Simulation summary

rev-vdW-DF2 run on splitting of surface-bound Ta(HF)(NH)F4 into surface-bound Ta(NH)F4 and HF on the nitrogen-terminated (10-11) face of the epsilon phase of TaN (remark: this method missed its lab check; a bond is so stretched that an adsorbate may be little more than its pieces; freeing the products takes more than this barrier; no saddle was found on the path; a reactant or product has no intact minimum) finished: energy of the proposed path's top above the adsorbed reactant = 0.03 eV